Computed values

Compound, Symmetry, Case, Theory, Result, lab value
Mg2Ni4GeO8, I4/mmm, -, GGA-PBEsol, V/N 9 Å³/atom, -
K₂HgSn, Cmcm, -, GGA-PBE, ρ 4.23 g cm⁻³; cohesive energy Ec 1.54 eV/atom, -
Al3V(OH)12, P1, -, r²SCAN, formation enthalpy -1.8 eV/atom, -
V₃IrN, R-3c, -, r²SCAN, ρ 10.07 g cm⁻³; cohesive energy Ec 6.02 eV/atom; electronic density of states at the Fermi level N(EF) 0.883 per eV per atom, -
Ac2CrH6, Fm-3m, -, r²SCAN, magnetic moment per atom 0.0 μB/atom, -
LiMgN, Pnma, -, r²SCAN, V/N 10 Å³/atom, -
Na₂Mn₅As₄, I-42m, -, r2SCAN+rVV10, V/N 21 Å³/atom, -
EuIr₂As₂, I4/mmm, -, r²SCAN, formation enthalpy -0.7 eV/atom, -
LaPtSb, F-43m, spin-paired calculation, r²SCAN, K0 92 GPa, -
AgGaGeSe₄, I-4, -, r2SCAN+rVV10, theoretical energy gap 1.7 eV, AgGaGeSe4 (tetragonal): band gap 2.27 eV
Tl₃CrBrCl₄, C2/c, -, r2SCAN+U+rVV10, magnetic moment per atom 0.0 μB/atom, -
W5P4, I4/m, -, GGA-PBE, magnetic moment per atom 0.0 μB/atom, -